Calculated properties

* MgNb4O10 in #1, point defect Ti(Nb) (site 4 of 4), 1 in every 8 substituted: WC computed widest gap in the density of states around EF 2.212 eV, computed highest occupied to lowest unoccupied eigenvalue gap 0.000 eV
* Ag3NbSe2Te2 in #35, neutral point defect Ag(Nb), 32-site supercell: GGA-PBEsol (remark: doubtful: the moment doesn't fit the electron count, so bands are partly filled on this k-mesh) computed widest gap in the density of states around EF 0.896 eV, computed highest occupied to lowest unoccupied eigenvalue gap 0.000 eV
* alpha-niobium dioxide, neutral point defect H(i), 48-site supercell: HSE computed widest gap in the density of states around EF 0.866 eV, computed highest occupied to lowest unoccupied eigenvalue gap 0.000 eV; vs experiment: undoped NbO2 (I41/a): band gap = 0.88 eV
* In7GaSe6S2 in #1, neutral point defect V(In) (site 5 of 7), 32-site supercell: r²SCAN+D3(BJ) computed widest gap in the density of states around EF 0.921 eV, computed highest occupied to lowest unoccupied eigenvalue gap 0.000 eV
* RbSbS2 in #2, point defect Pb(Sb) (site 2 of 2), dopant: Pb, 25%: HSE computed widest gap in the density of states around EF 1.965 eV, computed highest occupied to lowest unoccupied eigenvalue gap 0.000 eV
* alpha-PbO in P4/nmm, Ag substituting for Pb, 6.25% Ag: rev-vdW-DF2 (remark: doubtful) computed widest gap in the density of states around EF 0.553 eV; vs experiment: undoped PbO (α-PbO litharge, tetragonal, P4/nmm): band gap = 1.92 eV
* β-Ga2Se3 in Cc, In substituting for Ga (site 2 of 2), 1 in 12: HSE computed widest gap in the density of states around EF 2.045 eV, computed highest occupied to lowest unoccupied eigenvalue gap 2.045 eV; vs experiment: undoped Ga2Se3 (β, Cc): band gap = 2.04 eV (77 K, indirect, electroabsorption)
* Mg2Cd3ZnS6 in P3m1, Ag substituting for Cd (site 1 of 3), 1 in 12: HSE computed widest gap in the density of states around EF 2.538 eV, computed highest occupied to lowest unoccupied eigenvalue gap 0.000 eV
* NaLiBe2P2 in #164: HSE12 computed widest gap in the density of states around EF 2.494 eV, computed highest occupied to lowest unoccupied eigenvalue gap 2.494 eV
* double perovskite MgLa2GeO6, neutral point defect V(La), 30-site supercell: SCAN+rVV10 computed widest gap in the density of states around EF 4.038 eV, computed highest occupied to lowest unoccupied eigenvalue gap 0.000 eV
* MgCd4S2Se3 in #8, neutral point defect V(S) (next to 4 Cd), 30-site supercell: B3PW91 computed widest gap in the density of states around EF 2.321 eV, computed highest occupied to lowest unoccupied eigenvalue gap 2.321 eV
* kesterite-type copper zinc germanium sulfide: r²SCAN computed widest gap in the density of states around EF 1.037 eV, computed highest occupied to lowest unoccupied eigenvalue gap 1.037 eV; vs experiment: band gap = 1.85 eV (kesterite, direct)